Formula & Symmetry & Case & observed & Functional & Remark & Calculated band gap [eV] \\
\hline
MgZn$_2$Te$_3$ & #157 & - & - & OFR2 & - & 1.60 \\
In$_5$N$_2$P$_2$As & #160 & +1.6% (0001) biaxial strain & - & HSE06 & - & 0.00 \\
CdTa$_2$O$_6$ & #44 & cell parameters taken from ZnTa$_2$O$_6$ & - & DD-PBE0 & - & 4.71 \\
ZnYAl$_4$ & #164 & - & - & PBEsol & - & 0.00 \\
Cs4Ba3SrBi4 & I-42m & - & - & PBE0+SOC & - & 1.26 \\
ZnHgSeTe & #156 & +3% (001) biaxial strain & - & rev-vdW-DF2 & - & 0.00 \\
cubic Cu$_3$N & - & - & optical gap = 1.92 eV (anti-ReO3, UV-vis absorption) & MN15-L & - & 0.00 \\
InScO$_3$ & #194 & - & - & HSE06 & - & 3.94 \\
B1 InN & - & ε_[111] = +0.5%, uniaxial & unstrained InN (wurtzite, P63mc): band gap = 0.7 eV (298 K, approximate) & HISS & - & 1.99 \\
Zr$_2$Zn$_2$Sn & #65 & - & - & HSE06 & - & 0.00 \\
TaVIr2O8 & Immm & +0.5% biaxial strain in the (001) plane & - & HSE06 & - & 0.00 \\
V4Cr & R-3m & +2.25% shear strain between [11-20] and [0001] & - & r2SCAN & - & 0.00 \\
Na2CdSSe & Cm & - & - & HSE06 & - & 1.86 \\
ScHfAu2 & I4/mmm & on the lattice of ScHfIr2 & - & HSE06 & - & 0.00 \\
CsRbAu2Te2Se4 & C2 & +1% uniaxial strain along [100] & - & HSE06 & - & 1.74 \\
Lu$_4$Cu$_4$O$_4$SSe$_3$ & #99 & cell parameters taken from La$_4$Cu$_4$O$_4$SSe$_3$ & - & HSE06 & - & 1.66 \\
LaRh$_2$B$_2$O & #139 & shear strain of +1.5% between the [110] and [001] directions & - & HSE06 & - & 0.00 \\
WGe$_2$ & #70 & - & - & HSE06 & - & 0.00 \\
Sr$_2$TiSnO$_6$ & #87 & - & - & DD-r²SCANH & - & 5.75 \\
AgCuIn$_2$Te$_4$ & #121 & ε$_{biax}$ = +2% in the (001) plane, all other strains zero & - & HSE06 & - & 0.60 \\
Pb2NiF6 & P-3 & on the lattice of Sn2NiF6 & - & PBEsol+DMFT & - & 6.37 \\
CaNi$_4$O$_8$ & #166 & +0.5% (0001) biaxial strain & - & r2SCAN & doubtful: the gap is so narrow that the bands may be crossed or inverted & 0.14 \\
Na2ThBr2I4 & C2/m & - & - & HSE06 & - & 4.16 \\
MgCd$_4$Se$_2$Te$_3$ & #160 & at 4 gigapascals & - & B3PW91 & - & 1.71 \\